Calculations on a two-dimensional crystal of ordered W0.5Mo0.5Te2 (Cm, #8) (3 ML) with rVV10 (remark: doubtful) yield a CBM depth below vacuum of 3.93 eV. With LDA, we obtain for the (010) surface of SrSnS3 (Pnma) (5.8 Å film) a CBM depth below vacuum of 4.88 eV. With PBEsol, we obtain for the (100) surface plane of rutile magnesium fluoride (6.9 Å thick film) a CBM depth below vacuum of 3.03 eV. Calculations on the (0001) surface plane of hexagonal-diamond germanium (13.4 Å layer with hydrogen surface passivation) with PBEsol yield a CBM depth below vacuum of 4.19 eV. With HSE06@PBE, we obtain for the (100) surface plane of ordered KCl0.6Br0.4 (C2/m, #12) (19.9 Å thick film) a CBM depth below vacuum of 2.23 eV. When InN (P63mc) is measured, the electron affinity is 5.7 eV. Calculations on the (10-10) surface plane of w-indium(III) nitride (9.2 Å thick film) with PBEsol yield a CBM depth below vacuum of 4.84 eV. Calculations on the (100) surface plane of Cd3SSe2 (Imm2, #44) (6.5 Å thick film) with HSE06@PBE yield a CBM depth below vacuum of 3.92 eV. Calculations on the (11-20) surface of CuPt-ordered Ga2PAs (R3m) (5.9 Å film) with HSE06@PBE yield a CBM depth below vacuum of 4.69 eV. Experimentally, Ga2O3 (C2/m) has an electron affinity of 4 eV. Calculations on the (110) surface plane of beta-gallium(III) oxide (C2/m, #12) (12.0 Å thick film) with PBEsol (remark: doubtful: the cells may differ in a second way, such as a distortion that only some of them made, so their differences needn't come from the stated change) yield a CBM depth below vacuum of 5.11 eV. With r2SCAN, we obtain for a (110)-cut slab of silicon disulfide (approx. thickness 10 Å, Te instead of the outermost S) a CBM depth below vacuum of 4.16 eV. In the lab, BN (cubic, F-43m) shows an electron affinity of -0.3 eV. With PBEsol, we obtain for the (11-20) surface plane of w-boron nitride (P6_3mc, #186) (3.8 Å thick film) a CBM depth below vacuum of 4.15 eV. Calculations on the (001) surface plane of ordered Ge0.5Si0.5O2 (P2_1/c, #14) (4.7 Å thick film) with SCAN yield a CBM depth below vacuum of 5.81 eV. With PBE, we obtain for the (010) surface plane of Cl4MnNa2 (Pbam, #55) (6.0 Å thick film) a CBM depth below vacuum of 3.36 eV. Calculations on the (11-20) surface of SnSiC2 (P3m1) (6.7 Å film) with PBE0@PBE yield a CBM depth below vacuum of 3.72 eV. With PBE, we obtain for the (100) surface plane of AlAs3In2 (I-4m2, #119) (6.3 Å thick film) a CBM depth below vacuum of 4.61 eV. With LAK, we obtain for a two-dimensional crystal of indium monotelluride (R3m, #160) (2 ML) (remark: doubtful) a CBM depth below vacuum of 3.74 eV. Calculations on the (11-20) surface plane of ordered Cd0.5Zn0.5Se0.5Te0.5 (P3m1, #156) (8.7 Å thick film) with PBE+D3(BJ) yield a CBM depth below vacuum of 3.77 eV. Calculations on a two-dimensional crystal of thallous oxide (R-3m, #166) (2 ML) with HSE03 yield a CBM depth below vacuum of 3.80 eV. Calculations on a two-dimensional crystal of α-gallium germanium telluride (2 ML) with r2SCAN+D3(BJ) yield a CBM depth below vacuum of 4.05 eV. Calculations on a neutral vacancy on the S sublattice in a sheet of ordered GaSe0.5S0.5 (calculated in a cell of 32 atoms) with PBE yield a CBM depth below vacuum of 4.60 eV. Calculations on the (11-20) surface plane of ClFPb (P6_3/mmc, #194) (4.3 Å thick film) with r2SCAN yield a CBM depth below vacuum of 2.66 eV. With r2SCAN+D3(BJ), we obtain for a two-dimensional crystal of Hf3S5Se (R3, #146) (3 ML) a CBM depth below vacuum of 5.11 eV. Calculations on the (001) surface plane of calcium acetylide (I4/mmm, #139) (15.8 Å thick film) with LDA yield a CBM depth below vacuum of 4.80 eV. Calculations on the (11-20) surface plane of ClFLi2 (P3m1, #156) (7.1 Å thick film) with optB88-vdW yield a CBM depth below vacuum of 1.93 eV.